Calculated properties

Calculations on HfO2:Sc (Pca2₁, 6.25% cation-site substitution, 1.56% of O sites vacant for charge balance) ((111) thin film under -1% epitaxial strain, equal biaxial, one Hf30Sc2O63 SQS supercell, single-domain, Cartesian 1 along the longest lattice vector of the polar cell, 3 along +P with fluorite as the zero of polarization) with r2SCAN (remark: not checked against measurements) yield an elastic constant C11 of 405 GPa, an elastic constant C22 of 412 GPa, an elastic constant C33 of 414 GPa, an elastic constant C23 of 139 GPa, an elastic constant C13 of 125 GPa and an elastic constant C12 of 162 GPa.

With scalar-relativistic ωB97M-V, we obtain for an isolated pair of neutral Re and Hg atoms (lowest electronic state found, classical scattering by the repulsive part of the potential, by centre-of-mass energy) (remark: not checked against measurements) a momentum-transfer cross section (at 100 eV) of 5.81 Å², a momentum-transfer cross section (at 300 eV) of 3.80 Å², a momentum-transfer cross section (at 1000 eV) of 2.27 Å² and a momentum-transfer cross section (at 3000 eV) of 1.33 Å².

With r2SCAN+rVV10, we obtain for the ligand transfer F* + GeCl4 → Cl* + GeFCl3, which hands Cl to a top Al atom (originally bonded to 5 F) on α-AlF3(01-12) (CN = 5 site) (cell area 1.92 nm²) (remark: the ligand ends on another atom) a zero-point correction to the reaction energy (from the separated reactants to the separated products) of -0.01 eV.

With HSE06, we obtain for an interstitial nitrogen atom next to hafnium-site titanium in monoclinic HfO2 (lowest-energy structure taken separately for each charge) (remark: not checked against measurements) a lowest principal value of the elastic dipole (positive if it expands the crystal) (charge +1, Fermi level at the valence band top) of -8.0 eV, a middle principal value of the elastic dipole (positive if it expands the crystal) (charge +1, Fermi level at the valence band top) of -1.1 eV and a highest principal value of the elastic dipole (positive if it expands the crystal) (charge +1, Fermi level at the valence band top) of 1.1 eV.

With PBE0-D3(BJ)//ωB97X-D3(BJ), we obtain for gaseous Fe(iPr-amd) (name: (N,N'-diisopropylacetamidinato)iron) (remark: not checked against measurements) an anion vertical detachment energy of 0.47 eV.

Calculations on SiCl4 adsorbed on clean Ge(100)-(2×2), primitive cell, buckled dimers (molecular adsorption, coverage 0.78 nm⁻²) with r2SCAN+rVV10 (remark: at best metastable, as a reacted form is lower in r2SCAN+rVV10) yield a shortest nonbonded distance from adsorbate Cl to surface Ge of 3.37 Å and a largest change in Si-Cl bond length on adsorption of 0.010 Å.

Calculations on NCCN adsorbed on the Rh (211) facet with r2SCAN+rVV10//rev-vdW-DF2 (remark: the same calculation in rev-vdW-DF2 missed its lab check; the slab's lower magnetic state isn't used) yield a formation energy (against NH3(g), CH4(g) and H2(g)) of 4.56 eV.

With r2SCAN-D4//PBE0-D3(BJ), we obtain for the gas-phase reaction FeI3 → FeI2 + I a bond dissociation enthalpy at 298 K of 186.1 kJ/mol.

Calculations on a Ga atom (in C4H10Ga; bonded to 2 C, and to 2 O of the surface) of the adsorbed product of the step O-H* + GaEt3 → O-GaEt2* + C2H6 on (101) face of alpha-cristobalite SiO2 carrying 4.9 hydroxyls per square nanometre as single silanols (coverage 0.61 × 10¹⁴ cm⁻²) with HSE06 ΔSCF on r2SCAN+rVV10 geometries (remark: its lab check passed, but had no case like this; its calibration, in a metal, may not carry over; the product may have lower forms) yield a core-level Ga 2p3/2 binding energy (from the vacuum level of the adsorbate-free surface, calibrated to one measured line) of 1122.78 eV.

Calculations on C14 ScOs2 (r2SCAN lattice parameters and atomic positions) with PBEsol + Boltzmann transport with a constant mean free path (remark: the same calculation in r2SCAN missed its lab check; a component's sign depends on the scattering that is assumed; so anisotropic that a polycrystal's value can lie far from the mean) yield an ordinary weak-field Hall coefficient at 295 K (negative if electron-like) (field along a) of 1.31 ×10⁻¹⁰ m³/C, an ordinary weak-field Hall coefficient at 295 K (negative if electron-like) (field along c) of 1.23 ×10⁻¹⁰ m³/C and an ordinary weak-field Hall coefficient at 295 K (negative if electron-like) (averaged over directions) of 1.28 ×10⁻¹⁰ m³/C.

With r2SCAN on r2SCAN+rVV10 geometries, we obtain for a C atom (in C8H11O2Si; bonded to 2 C and Si) of the adsorbed product of the step O-H* + SiPh(OMe)3 → O-SiPh(OMe)2* + MeOH on hydroxylated α-Al2O3(0001), with 15.3 bridging OH per nm² (coverage 0.73 per nm²) (remark: the product may have lower forms) a Bader charge of C (ground state) of -0.58 e, a Bader charge of C (with the core hole, counting its charge) of -1.47 e and an adsorbate's gain of Bader electrons with the core hole (which overstates the charge transfer) of 0.11.

Calculations on Si–N bond cleavage by aqueous HF2⁻ in the silicon nitride cluster model Si(NHSiH3)(NH2)2-NHSiH3 (microsolvated by 3 extra waters, 1 mol/L etchant, associative route) with ωB97M-V/SMD//B3LYP-D4 (remark: this method missed its lab check) yield an electronic energy of the reactant complex relative to the separated reactants of -48.8 kJ/mol, an electronic energy of the first transition state relative to the separated reactants (Si-F forms) of -46.8 kJ/mol, an electronic energy of the first intermediate relative to the separated reactants (adduct) of -111.1 kJ/mol, an electronic energy of the second transition state relative to the separated reactants (2 H transfers) of -31.1 kJ/mol, an electronic energy of the second intermediate relative to the separated reactants (adduct) of -41.9 kJ/mol and an electronic energy of the third intermediate relative to the separated reactants (adduct) of -38.1 kJ/mol.